First-principles data

Formula; Space group; System; Theory; Remark; Result
SnGeSe3; P21/c; neutral Ge_Sn center, 40-atom simulation cell; r2SCAN+rVV10; -; "average displacement of first-nearest-neighbor atoms away from the defect site -0.036 Å; displacement d_max of the most displaced host atom 0.118 Å"
Cr2Mn(10-10) surface; P-3m1; slab thickness = 10.2 Å; r2SCAN; -; density of electronic states g(E) within roughly 0.2 eV on either side of the Fermi level 1.181 states/eV per atom
UHg2(10-10) surface; P6/mmm; slab thickness = 8.8 Å; r2SCAN; -; net magnetic moment μ 1.3 μ_B/atom
Y6C2N; C2/m; neutral V_Y center (next to 3 C), 36-atom simulation cell; HSE06; doubtful: the average over energy may be far from the value at the Fermi level itself, and can even change the other way; density of electronic states g(E) within roughly 0.4 eV on either side of the Fermi level 0.519 states/eV per atom
KFeCr2O8; C2/m; neutral Cr vacancy, 36-atom cell, from the pure elements; PBEsol; not the ground state; formation energy 8.4 eV
Cd4Se3Te; P3m1; neutral Cd_Te center (site 1 of 2), 48-atom simulation cell; PBEsol; doubtful: the moment doesn't fit the electron count, so bands are partly filled on this k-mesh; "total spin moment ms of the cell 1.556 μ_B; maximum local spin moment 0.155 μ_B"
Cu3In2(0001) surface; P-3m1; slab thickness = 5.4 Å; r2SCAN; -; γ_surf 0.9 J m⁻²
Zr2TiMoC4; C2/m; neutral Zr_Ti center, 32-atom supercell, referenced to the pure elements; PBEsol; -; formation energy 0.2 eV
Pb2CdSeTe2; P3m1; -; PBEsol; -; "elastic modulus C33 70.16 GPa; elastic modulus C44 25.23 GPa; VRH Poisson's ratio 0.332; isotropic aggregate VP 3.087 km/s; transverse acoustic velocity vT in polycrystalline form 1.548 km/s; elastic Debye temperature θD 167.4 K"
MgHf3Pt2; Pmc21; -; MS1; doubtful: it includes the strain energy of another functional's geometry; ΔHf -0.8 eV per atom
rock-salt TiN; Fm-3m; Pt substituting for Ti, 1 in 27; vdW-DF3-opt2; -; density of electronic states g(E) within roughly 0.4 eV on either side of the Fermi level 0.467 states/eV per atom
Rh2CoAl; Fm-3m; (110) surface, 8.3 Å film; PBEsol; -; WF 4.9 eV
Sc2Cu2In(1 0 0) surface; P4/mbm; slab thickness = 7.1 Å; LDA; doubtful; density of electronic states g(E) within roughly 0.2 eV on either side of the Fermi level 1.009 states/eV per atom
L12 FePd3; -; Cd_Fe center, 1 out of 8; MACE-MPA-0 (machine-learned potential); -; substitutional energy -0.6 eV
In3Al2AsSb4; Imm2; -; DD-RSH-CAM; -; "theoretical maximum gap around the Fermi energy 0.733 eV; theoretical electronic gap between occupied and empty levels 0.733 eV"
MgCu4Zn3; P4/mmm; neutral V_Cu center, 32-atom supercell, referenced to the pure elements; BEEF-vdW; doubtful: it includes the strain energy of another functional's geometry; formation energy 0.2 eV